DFT results

We ran r²SCAN on Na2Sb4O11 in R-3c ((10-10)-plane biaxial strain: +1%) and found that its strain perpendicular to the (10-10) plane is -0.897 %.
When MgCdZn3O5 in R3m (+1.5% biaxial strain in the (10-10) plane) is calculated with PBE, the strain perpendicular to the (10-10) plane is -1.604 %.
We ran PBEsol on Ag5Ge2 in R-3m (+0.5% biaxial strain in the (10-10) plane) and found that its strain perpendicular to the (10-10) plane is -0.700 %.
When MgZn3O4 in P3m1 ((10-10)-plane biaxial strain: -1.5%) is calculated with PBE, the strain perpendicular to the (10-10) plane is 1.566 %.
When Cs2CdSe2O6 in R-3m ((10-10)-plane biaxial strain: -1.5%) is calculated with LDA, the strain perpendicular to the (10-10) plane is 1.213 %.
When Mo2Ru3 in R-3m ((10-10)-plane biaxial strain: -1%) is calculated with PBE, the strain perpendicular to the (10-10) plane is 0.906 %.
We ran PBE on rhombohedral AgBiSe2 in R-3m ((10-10)-plane biaxial strain: +0.8%) and found that its strain perpendicular to the (10-10) plane is -0.782 %.
We ran PBEsol on Nb2CN in R-3m ((10-10)-plane biaxial strain: -1.5%) and found that its strain perpendicular to the (10-10) plane is 1.097 %.